First-principles data

Compound  Symmetry  System  Functional  Result  observed
A15 Cr3Rh  Pm-3n  +1% biaxial strain in the (001) plane  HSE  computed band gap 0.0 eV  unstrained Cr3Rh (A15, Pm-3n): band gap = 0 eV (a metal, no gap)
Cd3Zn2S5  I-4m2  -  Stillinger-Weber (force field)  volume 23 Å³/atom  -